crystal & case & functional & remark & result \\
\hline
reduced-density amorphous InGaZnO₄ (ρ = 5.24 g cm⁻³) & H atom (neighbours Ga at 1.57 Å (which has 3 O); nearest O at 2.75 and 2.81 Å) at an O vacancy holding one H (charge 0; as H on metal; the missing O was bonded to 2 Ga and 2 Zn; nearest metals Ga at 1.7 Å, Zn at 2.5 Å, Ga at 2.9 Å, In at 3.3 Å and Zn at 3.5 Å) & LAK on r2SCAN geometries & a learned potential made the glass; this form is never the stable one in HSE06 & s contribution to the local spin moment in the PAW sphere 0.005 electrons \\
In-Ga-Zn oxide (amorphous, 1:3:6 metal atomic ratio) & Zn atom (neighbours O at 1.90, 1.94, 2.02 and 2.04 Å; nearest metal Ga at 2.88 Å; 4.12 Å from the defect) at interstitial H (charge 0; as H on metal; nearest metals Zn at 1.7 Å, In at 2.3 Å, Zn at 2.5 Å, Ga at 2.6 Å and Ga at 3.2 Å) & HSE06 on r2SCAN geometries & a learned potential made the glass; the structure isn't a minimum in HSE06; this form is never the stable one in HSE06 & s contribution to the local spin moment in the PAW sphere 0.001 electrons; atomic p spin population (PAW sphere) 0.006 electrons; n_d↑ − n_d↓ in the atom's PAW sphere 0.010 electrons \\
amorphous In-Zn oxide (In:Zn = 1:3) & Zn atom (neighbours O at 1.97, 2.02, 2.03 and 2.05 Å; H at 1.71 Å; nearest metal Zn at 2.79 Å; 1.71 Å from the defect) at interstitial H (charge 0; as H on metal; nearest metals Zn at 1.7 Å, Zn at 2.1 Å, Zn at 2.5 Å, Zn at 2.8 Å and Zn at 3.1 Å) & HSE06 on r2SCAN geometries & a learned potential made the glass; the structure isn't a minimum in HSE06; this form is never the stable one in HSE06 & s contribution to the local spin moment in the PAW sphere -0.008 electrons; atomic p spin population (PAW sphere) 0.005 electrons; n_d↑ − n_d↓ in the atom's PAW sphere 0.087 electrons \\
amorphous gallium-zinc oxide (1:5 Ga:Zn) & Zn atom (neighbours O at 1.93, 2.01, 2.14 and 2.18 Å; nearest metal Zn at 2.96 Å; 2.03 Å from the defect) at an O vacancy (charge +1; the missing O was bonded to 4 Zn; nearest metals Zn at 2.0 Å, Zn at 2.0 Å, Zn at 2.1 Å, Zn at 2.2 Å and Zn at 2.8 Å) & LAK on r2SCAN geometries & a learned potential made the glass; it may ionize in a larger cell; this form is never the stable one in HSE06 & s contribution to the local spin moment in the PAW sphere 0.003 electrons; atomic p spin population (PAW sphere) 0.003 electrons; n_d↑ − n_d↓ in the atom's PAW sphere 0.008 electrons \\
amorphous Ga-Zn oxide (Ga:Zn = 1:2) & Ga atom (neighbours O at 1.82, 1.86 and 1.99 Å; nearest metal Zn at 3.02 Å; 1.7 Å from the defect) with the most spin in its sphere at an O vacancy (charge +1; the missing O was bonded to 1 Ga and 2 Zn; nearest metals Ga at 1.7 Å, Zn at 2.0 Å, Zn at 2.3 Å, Ga at 3.2 Å and Ga at 3.5 Å) & LAK on r2SCAN geometries & a learned potential made the glass; this form is never the stable one in HSE06 & s contribution to the local spin moment in the PAW sphere 0.094 electrons; atomic p spin population (PAW sphere) 0.090 electrons; n_d↑ − n_d↓ in the atom's PAW sphere 0.004 electrons \\
amorphous Ga₂O₃ (a-Ga₂O₃) & Ga atom (neighbours O at 1.85, 1.85 and 1.89 Å; nearest metal Ga at 2.82 Å; 1.41 Å from the defect) with the most spin in its sphere at an O vacancy holding one H (charge 0; as H on metal; the missing O was bonded to 3 Ga; nearest metals Ga at 1.4 Å, Ga at 1.8 Å, Ga at 2.6 Å, Ga at 3.4 Å and Ga at 3.5 Å) & LAK on r2SCAN geometries & a learned potential made the glass; this form is never the stable one in HSE06 & s contribution to the local spin moment in the PAW sphere 0.113 electrons; atomic p spin population (PAW sphere) 0.107 electrons; n_d↑ − n_d↓ in the atom's PAW sphere 0.007 electrons \\
In-Ga-Zn oxide (amorphous, 1:1:4 metal atomic ratio) & In atom (neighbours O at 2.02, 2.05 and 2.07 Å; nearest metal Zn at 3.10 Å; 1.91 Å from the defect) with the most spin in its sphere at an O vacancy (charge +1; the missing O was bonded to 1 In and 2 Zn; nearest metals Zn at 1.8 Å, In at 1.9 Å, Zn at 1.9 Å, Zn at 2.9 Å and In at 3.0 Å) & r2SCAN & a learned potential made the glass; this form is never the stable one in HSE06 & s contribution to the local spin moment in the PAW sphere 0.039 electrons; atomic p spin population (PAW sphere) 0.058 electrons; n_d↑ − n_d↓ in the atom's PAW sphere 0.010 electrons \\
In-Ga-Zn oxide (amorphous, 5:1:3 metal atomic ratio) & In atom (neighbours O at 2.09, 2.13, 2.15, 2.24 and 2.25 Å; nearest metal Zn at 3.22 Å; 2.18 Å from the defect) at an O vacancy (charge +1; the missing O was bonded to 2 In and 2 Zn; nearest metals Zn at 1.7 Å, In at 2.1 Å, In at 2.2 Å, Zn at 2.9 Å and Zn at 3.4 Å) & LAK on r2SCAN geometries & a learned potential made the glass; the structure isn't a minimum in HSE06; it may ionize in a larger cell; this form is never the stable one in HSE06 & s contribution to the local spin moment in the PAW sphere 0.005 electrons; atomic p spin population (PAW sphere) 0.009 electrons; n_d↑ − n_d↓ in the atom's PAW sphere 0.008 electrons \\
amorphous indium-zinc oxide (1:2 In:Zn) & O atom (neighbours Zn at 1.99 Å (which has 4 O), Zn at 2.01 Å (4 O), Zn at 2.02 Å (4 O), In at 2.05 Å (5 O); 2.55 Å from the defect) at an O vacancy (charge +1; the missing O was bonded to 2 In and 1 Zn; nearest metals Zn at 1.7 Å, In at 2.1 Å, In at 2.1 Å, Zn at 2.9 Å and Zn at 3.2 Å) & r2SCAN & a learned potential made the glass; this form is never the stable one in HSE06 & s contribution to the local spin moment in the PAW sphere 0.003 electrons; atomic p spin population (PAW sphere) 0.047 electrons \\
In-Ga-Zn oxide (amorphous, 1:1:2 metal atomic ratio) & In atom (neighbours O at 2.09, 2.11, 2.16, 2.20 and 2.21 Å; nearest metal In at 3.03 Å; 6.34 Å from the defect) at an O vacancy holding one H (charge 0; as H on metal; the missing O was bonded to 2 Ga and 1 Zn; nearest metals In at 1.9 Å, Zn at 2.2 Å, Ga at 2.7 Å, In at 3.0 Å and Ga at 3.1 Å) & LAK on r2SCAN geometries & a learned potential made the glass; it may ionize in a larger cell; this form is never the stable one in HSE06 & s contribution to the local spin moment in the PAW sphere 0.002 electrons; atomic p spin population (PAW sphere) 0.000 electrons; n_d↑ − n_d↓ in the atom's PAW sphere 0.000 electrons \\
amorphous In-Ga-Zn oxide (In:Ga:Zn = 1:2:1) & O atom (neighbours Ga at 1.85 Å (which has 3 O), Ga at 1.85 Å (4 O), Zn at 2.00 Å (4 O); 2.86 Å from the defect) at an O vacancy (charge +1; the missing O was bonded to 1 In, 2 Ga and 1 Zn; nearest metals Ga at 1.8 Å, Zn at 2.3 Å, Ga at 2.4 Å, In at 2.5 Å and Ga at 3.6 Å) & LAK on r2SCAN geometries & a learned potential made the glass; this form is never the stable one in HSE06 & s contribution to the local spin moment in the PAW sphere 0.005 electrons; atomic p spin population (PAW sphere) 0.066 electrons \\